1. monoclinic KFeScS3 [P21/m]: r2SCAN electron density-of-states effective mass 9.3 m_0, effective density of states in the conduction band at room temperature 7.1e+20 cm⁻³, energy offset of the next same-spin conduction band 0.07 eV, m_h* 4.0 m_0, hole density-of-states effective mass 4.6 m_0, effective density of states in the valence band at room temperature 2.5e+20 cm⁻³